First-principles data

DFT (PBE) run on LiTaO3 (P4/mbm) (remark: doubtful: it includes the strain energy of another functional's geometry) finished: energy relative to the R3c structure = 86.23 meV/atom